Calculated properties

[rev-vdW-DF2] Si absorbed interstitially just under the (111) surface of Pt, Si: 2.1 at./nm², strongest-binding site ≤ 2.15 Å deep (remark: metastable, as a structure with a displaced host atom lies lower): vibrational frequency of Si in the fixed host (lowest of three modes) = 352 cm⁻¹, vibrational frequency of Si in the fixed host (middle of three modes) = 357 cm⁻¹, vibrational frequency of Si in the fixed host (highest of three modes) = 448 cm⁻¹
[rev-vdW-DF2] Si adatom on the stepped Ru(101̄5) surface, silicon in the energetically favored site, area density 1.0 nm⁻²: vibrational frequency of Si in the fixed host (lowest of three modes) = 216 cm⁻¹, vibrational frequency of Si in the fixed host (middle of three modes) = 226 cm⁻¹, vibrational frequency of Si in the fixed host (highest of three modes) = 298 cm⁻¹